Computed values

formula  case  theory  remark  infrared intensity (per cell, field normal to the surface) [km/mol]
clean Si(001)-2×1  band of the twist of SiH2 bonded to C and Ge (mixed with the rock of CH3 bonded to Si; one mode per cell) at the reacting site after the step SiH3CH3(g) → SiH2CH3* + H* (at neighbouring atoms of two dimers in one row (bare Ge and bare Ge)), 2.4 nm² cell  r2SCAN+rVV10  not checked against measurements; this method's intensities are noisy on Si and Ge, and weak ones by twofold or more; the product may have lower forms  0.1
hydroxylated (101) face of α-cristobalite SiO$_{2}$ with 4.9 OH nm⁻² present as single silanols  band of the rock of CH3 bonded to N (mixed with the C-C stretch of CH bonded to two C and Hf; the 2nd highest in wavenumber of 3 such; 3 modes per cell) at the reacting site after the step O-H* + HfCp(NMe2)3 → O-Hf(C5H5)(NMe2)2* + HNMe2, 1.6 nm² cell  r2SCAN+rVV10  not checked against measurements; the product may have lower forms  22